Calculated properties

aqueous equilibrium [ZnF3(H2O)2]⁻ ⇌ [ZnF3(OH)]²⁻ + H2O + H⁺
functional: ωB97M-V/SMD//B3LYP-D4 with no outer waters and a literature proton hydration energy
remark: this method missed its lab check; the method's mean absolute error on like measurements is 4.1 log units
−log₁₀ Ka (T = 25 °C): 9.3
standard Gibbs free energy of reaction at 25 °C: 53.2 kJ mol⁻¹

Sr-doped monoclinic HfO2 (P21/c) with Sr on 9.38% of cation sites and charge-compensating vacancies on 4.69% of O sites, zero pressure, one Hf29Sr3O61 SQS
functional: r2SCAN+rVV10
ρ: 9.460 g cm⁻³
effective infrared-active mode frequency: 328 cm-1

monoclinic gallium(III) oxide, platinum substituting for gallium, 4i site, CN = 6 (O), mean d = 2.00 Å
functional: DD-RSH-CAM
remark: a lower state may be missing; a further charge may be stable
lowest charge state that is stable: -1 e

the gas-phase ion-pair formation e⁻ + C2H5F → CH2F⁺ + CH3⁻ + e⁻, parent molecule: fluoroethane
functional: PBE0-D3(BJ)//ωB97X-D3(BJ)
remark: not checked against measurements
0 K thermochemical threshold energy: 13.06 eV